Simulation summary

At the r²SCAN (VASP) level, substitutional Pb on the Si site at the (5,3) triple Shockley stacking fault on the (0001) plane in SiC (space group #186) (4H polytype, Zhdanov stacking sequence running towards the silicon face, in the 0 charge state) (remark: not checked against measurements) shows a segregation energy E_seg from a hexagonal site in the bulk to the site nearest the stacking-fault plane (negative values indicate attraction) of 0.053 eV and a segregation energy E_seg for the most favorable site near the fault (referenced to the hexagonal site in the bulk, negative values indicate attraction) of -0.006 eV.

According to r²SCAN, Sb substituting for Ru at the (10-12) coherent twin boundary in Ru (space group #194) (remark: not checked against measurements; the reference site may not be converged) has a segregation energy E_seg at the fault-plane site with the smaller atomic volume, negative if segregation is favourable of -0.285 eV and an E_seg at the most stable site near the fault, negative for binding of -0.397 eV.

At the PBEsol on r²SCAN geometries level, S on Cu's site at the coherent twin boundary on (111) in Cu (space group Fm-3m) (remark: not checked against measurements) shows a segregation energy at the site closest to the fault plane (negative = bound) of -0.072 eV.